Computed values

Crystal; Case; Functional; Remark; Result
rebonded SB steps on clean Si(001)-(2×1); reaction SiH3Cl(g) → SiH2Cl* + H* (dissociative adsorption) at the two atoms of the upper terrace's last dimer (bare Si and bare Si), cell cross-section 4.73 nm² parallel to the surface; HSE06-D3(BJ)//r2SCAN+rVV10; "not checked against measurements; the steps were kept buckled, though a level form with spins is lower in some methods"; "adsorption energy prior to reaction, negative for binding -0.52 eV; product energy referenced to the separated reactants -2.31 eV"
4H-polytype SiC(11-20) otherwise covered by H; reaction H(g) + CH3* → CH2* + H2(g) (abstraction by a radical) at a surface Si atom, co-adsorbed H on an adjacent C, slab supercell with 1.07 nm² surface area per side; RPBE//r2SCAN+rVV10; not checked against measurements; "adsorption energy prior to reaction, negative for binding 0.02 eV; reaction energy from separated reactants to separated products -0.28 eV"